Computed values

crystal & case & functional & remark & ΔE$_{f}$(q = +1) with the Fermi energy at the VBM [eV] & ΔE$_{f}$(q = 0) with the Fermi energy at the VBM [eV] & ΔE$_{f}$(q = -1) with the Fermi energy at the VBM [eV] \\
\hline
CsNiCl3-type CsCdBr$_{3}$ & V$_\text{Br}$ defect, in the growth that favours it most & r²SCAN+rVV10 with HSE06 band edges & further charges may be stable & -1.67 & 1.33 & 4.17 \\